According to DFT (r2SCAN), ordered Ga0.2Al0.8P (010) (Imm2) (AlP-terminated, with AlP and GaP beneath) has an outer atoms move out from slab middle (Al) of -0.44 Å and an outer atoms move out from slab middle (P) of 0.16 Å.
According to DFT (r2SCAN), BaTi4O9 (012) (Pmmn) (O-terminated, with Ba (out of BaTi2O), TiO3, Ti, O, O, O, O, Ti2O (out of BaTi2O) and O beneath) has an outer atoms move out from slab middle (O) of -0.03 Å.
According to DFT (r2SCAN), BaGe2O5 (001) (Cmce) (Ba-terminated, with 2 O beneath) has an outer atoms move out from slab middle (Ba) of -0.14 Å.
At the DFT (r2SCAN) level, a (110) slab of zinkosite (ZnSO4) (O-terminated, with O beneath) shows an outer atoms move out from slab middle (O) of 0.07 Å.
At the DFT (r2SCAN) level, H-type La2Si2O7 (100) (O-terminated, with Si, O, LaO, La, 6 O, LaSi, 2 Si and O beneath) shows an outer atoms move out from slab middle (O) of 0.58 Å.
According to DFT (r2SCAN), Ta3S2 (010) (Aem2) (S-terminated, with Ta beneath) has an outer atoms move out from slab middle (S) of 0.07 Å.
At the DFT (r2SCAN) level, the (102) surface of MgCdZn2S4 (I-42m) (ending in MgCdZn2S4 over MgCdZn2S4) shows an outer atoms move out from slab middle (S) of 0.11 Å, an outer atoms move out from slab middle (Mg) of -0.34 Å, an outer atoms move out from slab middle (Zn) of -0.47 Å and an outer atoms move out from slab middle (Cd) of -0.39 Å.
According to DFT (r2SCAN), Eu2GeB2O8 (100) (Pbcn) (O-terminated, with B beneath) has an outer atoms move out from slab middle (O) of -0.24 Å.
According to DFT (r2SCAN), Y6PdZn5 (001) (Immm) (Y2Zn2-terminated, with Y2PdZn beneath) has an outer atoms move out from slab middle (Y) of 0.04 Å and an outer atoms move out from slab middle (Zn) of -0.16 Å.
At the r2SCAN+rVV10 level, Ba2Ge2Te5 (010) (Pna21) (Te-terminated, with GeTe, Te and Te beneath) shows an outer atoms move out from slab middle (Te) of 0.11 Å.
According to DFT (r2SCAN), Pr3Mn4Sn4 (100) (Immm) (Pr3Mn4Sn4-terminated, with Pr3Mn4Sn4 beneath) has an outer atoms move out from slab middle (Mn) of -0.07 Å and an outer atoms move out from slab middle (Sn) of 0.10 Å.
According to DFT (r2SCAN), Ti2Ge (10-10) (P-62m) (Ti-terminated, with Ge, Ti and Ti2Ge beneath) has an outer atoms move out from slab middle (Ti) of -0.25 Å.
At the DFT (r2SCAN) level, CaLaZn3 (010) (Cmcm) (Ca-terminated, with Zn beneath) shows an outer atoms move out from slab middle (Ca) of -0.02 Å.
According to r2SCAN+U, the (001) surface of BaCrP2O7 (P-1) (ending in BaO over PO2) has an outer atoms move out from slab middle (O) of 0.13 Å and an outer atoms move out from slab middle (Ba) of -0.50 Å.
At the DFT (r2SCAN) level, Co2Si-type Sr2Ge (100) (Sr-terminated, with Sr and 2 Ge beneath) shows an outer atoms move out from slab middle (Sr) of -0.36 Å.
At the DFT (r2SCAN) level, PrSn2 (010) (Cmmm) (Sn-terminated, with Pr beneath) shows an outer atoms move out from slab middle (Sn) of -0.55 Å.
According to DFT (r2SCAN), the (31-1) surface of Sr2Cu2ZrS5 (C2/m) (ending in Cu over SrS) has an outer atoms move out from slab middle (Cu) of -0.58 Å.
At the DFT (r2SCAN) level, beta-La2WO6 (001) (P212121) (O-terminated, with O and 2 O beneath) shows an outer atoms move out from slab middle (O) of -0.15 Å.
At the DFT (r2SCAN) level, a (116) slab of Ca2YW2O8(AsO4) (I41/a) (O-terminated, with O, O and O beneath) shows an outer atoms move out from slab middle (O) of -0.01 Å.
According to r2SCAN+rVV10, AgBSe2 (01-1) (P-1) (Se-terminated, with Ag beneath) has an outer atoms move out from slab middle (Se) of 0.05 Å.
According to r2SCAN+rVV10, the (001) surface of Ba2SiTe2S2 (P21/m) (ending in Ba over Te) has an outer atoms move out from slab middle (Ba) of -0.36 Å.
At the DFT (r2SCAN) level, Fe4Pt (101) (I4/m) (Fe-terminated, with Fe and Pt beneath) shows an outer atoms move out from slab middle (Fe) of -0.08 Å.
According to r2SCAN+U, AgCoPtO4 (101) (Imma) (terminated by half a layer of Co, with Ag beneath) has an outer atoms move out from slab middle (Co) of -0.22 Å.
According to r2SCAN+rVV10, Pb2CdO2Cl2 (110) (C2/m) (Cl-terminated, with PbO beneath) has an outer atoms move out from slab middle (Cl) of 0.69 Å.